{"formula": "interstitial Ti in amorphous Ti47N33O20", "case": "initial guess: largest voids, structure relaxed, mean across sites", "xc": "r2SCAN", "remark": "this method missed its lab check; a learned potential made the glass; single hops understate the barrier to diffusion", "minimum single-hop barrier [eV]": 1.41, "solution energy at the transition state of the lowest-barrier hop (bulk Ti reference) [eV]": 0.59}
{"formula": "α-aluminium oxide", "case": "C substitutional on O (C_O), q = -1, spin 1/2, defects at 1×10²⁶ m⁻³, phonon-electron scattering omitted, mean over crystal directions", "xc": "HSE06 (partly with r2SCAN force constants) + T-matrix and Boltzmann transport", "remark": "the same calculation in r2SCAN missed its lab check on dopants that give free carriers; the defect's scattering is probably a little low; leaves out scattering by the defect's spin or reorientation", "phonon thermal conductivity at 200 K [W/m-K]": 64.8, "phonon thermal conductivity at 400 K [W/m-K]": 24.4, "phonon thermal conductivity at 600 K [W/m-K]": 15.7}